First-principles data

Cs2TeCl4Br2 (I4/mmm), neutral Cs vacancy, supercell of 36 atoms
functional: PBEsol
remark: doubtful: the moment doesn't fit the electron count, so bands are partly filled on this k-mesh
calculated largest eigenvalue gap in the neighborhood of the Fermi level: 2.166 eV
calculated energy gap between occupied and unoccupied states: 0.000 eV